Task: estimate the PBEsol on rescaled r2SCAN geometries result for P diffusing interstitially in titanium disilicide (space group Fddd, orthorhombic) (at rest P takes a site of Si and pushes that atom out, with a the shortest axis and c the longest) (remark: not checked against measurements; a lower, broken-up form of the interstitial isn't counted; an unconverged hop may be higher; the path seems to pass a lower site, so the real barrier is higher).
Answer: diffusion barrier along [100] without ZPE correction 0.19 eV and ZPE-corrected migration barrier in the [100] direction (ZPE from r2SCAN) 0.18 eV